DFT results

- an isolated pair of neutral Li and In atoms, lowest electronic state found, relative to the separate atoms: scalar-relativistic Hartree-Fock (remark: not checked against measurements) E_int at R = 1.4 Å 8.138 eV, E_int at R = 1.5 Å 5.927 eV, E_int at R = 1.6 Å 4.340 eV, E_int at R = 1.8 Å 2.343 eV, E_int at R = 2 Å 1.166 eV, E_int at R = 2.2 Å 0.341 eV
- neutral Ne atom interacting with a neutral Br atom in vacuum, lowest electronic state found, relative to the separate atoms: scalar-relativistic MP2 (remark: not checked against measurements) E_int at R = 1.6 Å 6.003 eV, E_int at R = 1.8 Å 2.928 eV, E_int at R = 2 Å 1.399 eV, E_int at R = 2.2 Å 0.652 eV, E_int at R = 2.4 Å 0.292 eV, E_int at R = 2.6 Å 0.122 eV